Calculated properties

- rhombohedral Pb1 S2 Zn1 (space group #166): LDA average volume per atom 19.7 Å3/atom
- rhombohedral Al1 As1 P1 Y1 (space group #160): r²SCAN average volume per atom 26.8 Å3/atom